HSE run on monoclinic HfO2, substitutional Ba on the Hf site complexed with substitutional Zr on the Hf site (Ba(Hf)–Zr(Hf)), charge -1, spin 1/2, about C1 symmetry, nucleus: Hf with 7 O at 1.98 to 2.31 Å, 2.29 Å from the atom with the most spin (remark: this charge is never the stable one; the isotropic part lacks core polarization) finished: smallest-magnitude principal value of the ¹⁷⁷Hf hyperfine tensor = -18.9 MHz, intermediate-magnitude principal value of the ¹⁷⁷Hf hyperfine tensor = -19.8 MHz, principal component of A(¹⁷⁷Hf) with the largest absolute value = -21.3 MHz
PBE0-D3(BJ)//ωB97X-D3(BJ) run on gaseous Ga(NH2)(NHtBu)2, name: amidobis(tert-butylamido)gallium finished: vertical IP = 7.62 eV
HSE06 on r²SCAN geometries run on F-43m AlSb containing 5.4×10²⁰ cm⁻³ of Cd_Al defects (3.12% of Al sites), periodic dopant array, charge state q = 0, cell fixed to the undoped r2SCAN+rVV10 lattice, no SOC (remark: this method missed its lab check) finished: optical effective mass of holes m*_opt = 0.419 m₀, unscreened free-carrier plasma energy = 1.33 eV
transition-state theory on r²SCAN+rVV10 run on non-crystalline GeS2, reaction Ge-S + NH3 → Ge-NH2 + H-S of one molecule with one Ge-S bond, for one 2.14 Å Ge–S bond chosen for its low-energy transition state, attacked Ge coordinated by 3 S, leaving S by 2 Ge, Ge–S–Ge angle 100° (remark: not checked against measurements; a learned potential made the glass; the attacked bond doesn't fully break; no tunnelling or back reaction) finished: common logarithm of the preexponential factor A in s⁻¹ (T = 25 °C, zero-point contribution included) = 15.3, log10 rate coefficient (s⁻¹, molecule already at the bond, 400 °C) = 1.4, log10 per-bond rate (s⁻¹, equilibrated with 1 bar of gas, 400 °C) = 1.4, common logarithm of the preexponential factor A in s⁻¹ (T = 400 °C, zero-point contribution included) = 13.9, log10 rate coefficient (s⁻¹, molecule already at the bond, 900 °C) = 6.4, log10 per-bond rate (s⁻¹, equilibrated with 1 bar of gas, 900 °C) = 6.1